Task: estimate the PBE0-D3(BJ)//ωB97X-D3(BJ) result for the gas-phase ligand exchange Zr(N(CH3)2)4 + Si2H6 → ZrH(N(CH3)2)3 + CH3N(CH3)SiH2SiH3 (remark: not checked against measurements).
Answer: reaction enthalpy ΔHr (298 K) 55.7 kJ/mol

Q: What does HSE06 hybrid DFT give for the point defect Ar_i in MgZnO2 [Pmc2_1, orthorhombic] (ordered phase of the alloy)?
A: The nearest-neighbour Ar–Mg distance, charge state 0 is 2.23 angstrom.